DFT results

With SevenNet-0 (machine-learned potential), we obtain for MgZn₃STe₃ [Pmm2, no. 25] a polycrystalline transverse sound velocity of 1.749 km/s and a Debye temperature (elastic) of 193.0 K.
Calculations on Sn₄TeSeS₆ [R3m, no. 160] with optPBE-vdW yield a polycrystalline transverse sound velocity of 2.170 km/s and a Debye temperature (elastic) of 241.5 K.
Calculations on CsKNa₂C₄ [Pmm2, no. 25] with PET-OMat-S (machine-learned potential) yield a polycrystalline transverse sound velocity of 1.821 km/s and a Debye temperature (elastic) of 215.4 K.
Calculations on SrPbCl₂I₂ [P1̄, no. 2] with r2SCAN+rVV10 yield a polycrystalline transverse sound velocity of 1.299 km/s and a Debye temperature (elastic) of 132.1 K.
With PET-OMAD-S (machine-learned potential), we obtain for NaLi₃Br₄ [Pm3̄m, no. 221] a polycrystalline transverse sound velocity of 2.203 km/s and a Debye temperature (elastic) of 261.3 K.
Calculations on CrB-type nickel monoboride with r²SCAN yield a polycrystalline transverse sound velocity of 4.070 km/s and a Debye temperature (elastic) of 680.4 K.
With MACE-MPA-0+D3(BJ) (machine-learned potential), we obtain for Li₄CuNBrCl [Imm2, no. 44] a polycrystalline transverse sound velocity of 2.637 km/s and a Debye temperature (elastic) of 349.1 K.
Calculations on Mg₂BC₂ [I4/mmm, no. 139] with r²SCAN yield a polycrystalline transverse sound velocity of 4.515 km/s and a Debye temperature (elastic) of 666.7 K.
With PBEsol, we obtain for Mo₃Ag [P2/m, no. 10] a polycrystalline transverse sound velocity of 2.326 km/s and a Debye temperature (elastic) of 312.4 K.
With MACE-MPA-0 (machine-learned potential), we obtain for Cu₂HgSnTeSe₃ [Cm, no. 8] a polycrystalline transverse sound velocity of 1.595 km/s and a Debye temperature (elastic) of 177.9 K.
With PBEsol, we obtain for Ba3SrPb2S8 [C2] a polycrystalline transverse sound velocity of 1.783 km/s and a Debye temperature (elastic) of 193.1 K.
Calculations on BaCu₂SiSe₂Te₂ [C2, no. 5] with HSE12s yield a polycrystalline transverse sound velocity of 1.747 km/s and a Debye temperature (elastic) of 191.0 K.
With MACE-MPA-0 (machine-learned potential), we obtain for NaLi₂Ac₃Sb₃H₃ [R3, no. 146] a polycrystalline transverse sound velocity of 2.322 km/s and a Debye temperature (elastic) of 275.0 K.
With PBEsol, we obtain for Ag₂TiSe₃ [Imm2, no. 44] a polycrystalline transverse sound velocity of 1.228 km/s and a Debye temperature (elastic) of 142.3 K.
With PBEsol, we obtain for Ga₂SSe₂ [Cc, no. 9] a polycrystalline transverse sound velocity of 2.198 km/s and a Debye temperature (elastic) of 252.5 K.
With PBEsol, we obtain for Hf₄NbMoC₆ [C2/m, no. 12] a polycrystalline transverse sound velocity of 4.229 km/s and a Debye temperature (elastic) of 614.0 K.